DFT results

Task: estimate the r²SCAN result for CuPdBaGe2 [I-4m2].
Answer: states at the Fermi level per eV per atom of its element (Ba 5d) 0.61, states at the Fermi level per eV per atom of its element (Pd 4d) 0.37, states at the Fermi level per eV per atom of its element (Cu 3d) 0.20, states at the Fermi level per eV per atom of its element (Ge 4s) 0.049 and states at the Fermi level per eV per atom of its element (Ge 4p) 0.68

Q: What does r²SCAN give for SnIn2PtBa [I4mm]?
A: The states at the Fermi level per eV per atom of its element (Ba 5d) is 0.44, the states at the Fermi level per eV per atom of its element (Pt 5d) is 0.23, the states at the Fermi level per eV per atom of its element (In 5s) is 0.089, the states at the Fermi level per eV per atom of its element (In 5p) is 0.35, the states at the Fermi level per eV per atom of its element (Sn 5s) is 0.030 and the states at the Fermi level per eV per atom of its element (Sn 5p) is 0.40.

Q: What does r²SCAN give for In6Ni5La7Ge3 [P-6]?
A: The states at the Fermi level per eV per atom of its element (La 5d) is 0.69, the states at the Fermi level per eV per atom of its element (La 4f) is 0.068, the states at the Fermi level per eV per atom of its element (Ni 3d) is 0.29, the states at the Fermi level per eV per atom of its element (In 5s) is 0.019, the states at the Fermi level per eV per atom of its element (In 5p) is 0.38 and the states at the Fermi level per eV per atom of its element (Ge 4s) is 0.009.

Q: What does r²SCAN give for AlGaCu4La2 [P-3m1]?
A: The states at the Fermi level per eV per atom of its element (La 5d) is 1.38, the states at the Fermi level per eV per atom of its element (La 4f) is 0.10, the states at the Fermi level per eV per atom of its element (Cu 3d) is 0.13, the states at the Fermi level per eV per atom of its element (Ga 4s) is 0.025, the states at the Fermi level per eV per atom of its element (Ga 4p) is 0.67 and the states at the Fermi level per eV per atom of its element (Al 3p) is 0.66.